Compound & Space group & System & Functional & Remark & Highest phonon wavenumber at q = 0 (without LO–TO splitting) [cm⁻¹] \\
\hline
BiNb2Na3O9 & P-3m1 & - & MACE-MPA-0 (machine-learned potential) & without LO-TO splitting & 853 \\
Al2PtSc6 & P-62m & lattice fixed to that of Hf6PtAl2 & PET-OMAD-S (machine-learned potential) & without LO-TO splitting & 289 \\
ordered Ga0.5Al0.5P & P-4m2 & under an applied pressure of 4.5 GPa & PBEsol & without LO-TO splitting & 462 \\
YIn2Al & P4/mmm & - & optB88-vdW & without LO-TO splitting & 203 \\